Computed values

| formula | symmetry | system | method | cell parameter a [Å] | lattice constant b [Å] | c [Å] | theoretical density [g/cc] | nearest-neighbor distance averaged over all atoms [Å] | shortest Cr nearest-neighbour distance [Å] |
|---|---|---|---|---|---|---|---|---|---|
| Ti2Cr2CN3 | Cmm2 | +1.5% axial strain in the [001] direction | r2SCAN | 4.209 | 4.210 | 8.504 | 5.592 | 2.065 | 2.028 |